First-principles data

HSE06 predicts that a regular Si atom (as a self-trapping site) near the interface of SiO2 on Si3N4 (0.8 Å into the amorphous SiO2 from interface 2, at a site bonded to 1 N + 3 O) (remark: one site in one model; one charge is only metastable; this method missed its lab check) has a vertical level above valence band of amorphous Si3N4 (charge -1 to 0) of 2.09 eV, a relaxation energy after the vertical transition (charge -1 to 0) of 2.57 eV and a mass-weighted displacement ΔQ between the charge states (0/-1) of 5.2 amu^½ Å.